When ordered CdTe0.25S0.75 (space group P-43m) is calculated with DFT (PBEsol), the V/N is 27.0 A^3/atom.
We ran DFT (PBE) on a neutral vacancy on the Al sublattice (V_Al) (next to 10 Al and 2 Mo) in MoAl5 (space group P-1) (36-atom cell, Mo-rich) and found that its E_form is 0.77 eV.